{"formula": "Cd4HgS5", "sg": "Imm2", "xc": "PET-MAD-S 1.6 (machine-learned potential)", "bulk modulus [GPa]": 59}
{"formula": "Ga2Al2BN5", "sg": "Imm2, orthorhombic", "xc": "PET-OMat-S (machine-learned potential)", "bulk modulus [GPa]": 205}
{"formula": "Hg4Zn4SeSTe6", "sg": "P1", "xc": "Stillinger-Weber (force field)", "bulk modulus [GPa]": 53}
{"formula": "Ag8Al3", "sg": "C2/m, monoclinic", "xc": "MACE-MPA-0 (machine-learned potential)", "bulk modulus [GPa]": 85}
{"formula": "AgSn2Bi", "sg": "Cmcm", "xc": "PBEsol", "bulk modulus [GPa]": 64}
{"formula": "TaCoNi2", "sg": "I-4m2, tetragonal", "xc": "EAM (force field)", "bulk modulus [GPa]": 215}
{"formula": "TiMnSb", "sg": "Pnma", "xc": "PBEsol", "bulk modulus [GPa]": 125}
{"formula": "Zr2GaN", "sg": "R-3m, rhombohedral", "xc": "PBEsol", "bulk modulus [GPa]": 154}
{"formula": "Sr4Mg2BiP3", "sg": "Cm, monoclinic", "xc": "r2SCAN", "bulk modulus [GPa]": 43}
{"formula": "Ir3Sn4", "sg": "R-3m, rhombohedral", "xc": "PET-OMAD-S (machine-learned potential)", "bulk modulus [GPa]": 144}
{"formula": "Z-phase TaCrN", "sg": "P4/nmm, tetragonal", "xc": "PBEsol", "bulk modulus [GPa]": 325}
{"formula": "W3Mo2S6Se4", "sg": "Cm, monoclinic", "xc": "PET-OMat-S+D3(BJ) (machine-learned potential)", "bulk modulus [GPa]": 55}
{"formula": "Zr3TaS8", "sg": "R-3m", "xc": "rVV10", "bulk modulus [GPa]": 41}
{"formula": "HfFeIrGa", "sg": "F-43m, cubic", "xc": "PET-OMat-S (machine-learned potential)", "bulk modulus [GPa]": 190}
{"formula": "MgCd2ZnS3Te", "sg": "Pm, monoclinic", "xc": "PBEsol", "bulk modulus [GPa]": 57}
{"formula": "MnRhTe", "sg": "F-43m", "xc": "PET-OMat-S (machine-learned potential)", "bulk modulus [GPa]": 106}
{"formula": "ordered PbS0.5Se0.5", "sg": "Pmn2_1, orthorhombic", "xc": "MACE-MPA-0 (machine-learned potential)", "bulk modulus [GPa]": 39}
{"formula": "Ta2VMo3", "sg": "P4/mmm, tetragonal", "xc": "PBEsol", "bulk modulus [GPa]": 244}
{"formula": "Ba2Sc2Au2TeSe5", "sg": "Pm, monoclinic", "xc": "PET-MAD-S 1.6 (machine-learned potential)", "bulk modulus [GPa]": 47}
{"formula": "HfAuAl", "sg": "P-62m, hexagonal", "xc": "PBEsol", "bulk modulus [GPa]": 152}
{"formula": "BaAu2AgGa", "sg": "I-4m2, tetragonal", "xc": "PET-OMAD-S (machine-learned potential)", "bulk modulus [GPa]": 67}
{"formula": "Be6SeS5", "sg": "P31m, trigonal", "xc": "HSE06+D3", "bulk modulus [GPa]": 37}
{"formula": "Pd3PtIn4", "sg": "Im-3m, cubic", "xc": "r2SCAN", "bulk modulus [GPa]": 140}
{"formula": "AlGeTe3", "sg": "P-31m, trigonal", "xc": "rVV10", "bulk modulus [GPa]": 29}